Computed values

crystal, space group, case, functional, remark, result
cesium bifluoride, P63/mmc, -, PBEsol, -, Voigt–Reuss–Hill shear modulus 2.53 GPa; isotropic Young's modulus in the Voigt–Reuss–Hill (VRH) scheme 7.23 GPa; elastic stiffness coefficient c11 22.64 GPa; elastic stiffness coefficient c12 13.77 GPa; elastic stiffness coefficient c13 14.08 GPa
TiVCr2N4 (titanium vanadium chromium nitride), Pmmm, -, PBEsol+SOC, doubtful, net magnetic moment μ 0.52 μB/atom
PtPd7, Cmmm, +3% uniaxial strain along [001], PBEsol, -, calculated band gap Eg 0.00 eV
Ga2TeS, R3m, -3% uniaxial strain along [1-100], HSE06+D3, -, calculated band gap Eg 1.24 eV
ScSe3 (scandium selenide), Cmcm, uniaxial strain ∥ [010]: +2.4%, LAK, -, DOS near EF (about ±0.2 eV) 0.143 states/eV per atom
Al2InS8Sr2V, P-42m, -, r2SCAN, -, Voigt–Reuss–Hill shear modulus 19.51 GPa; isotropic Young's modulus in the Voigt–Reuss–Hill (VRH) scheme 49.82 GPa; elastic stiffness coefficient c11 59.66 GPa; elastic stiffness coefficient c12 20.35 GPa; elastic stiffness coefficient c13 18.39 GPa; elastic stiffness coefficient c33 112.2 GPa
Zr5SSe9, P3m1, at 4.5 GPa, HSE06+D3, -, calculated band gap Eg 0.41 eV
coesite (silica), -, uniaxial strain ∥ [001]: -1.6%, PBEsol, -, "orientationally averaged effective hole mass (harmonic average) 3.373 mₑ; strain energy 1.245 meV atom⁻¹; σ (uniaxial, tension positive) -1.840 GPa"